Simulation summary

compound	system	functional	remark	change in the electric potential rise from the lower to the upper vacuum region [V]	change in the mean on-site electrostatic potential of GaSe referenced to that of the polar layer [V]
GaSe monolayer on a polar CuBiP2Se6 monolayer	√3×√3 on 1×1 coincidence cells with 30° rotation, polar layer strained, dipole flipped from away from GaSe to toward it	rev-vdW-DF2	not checked against measurements	0.578	0.274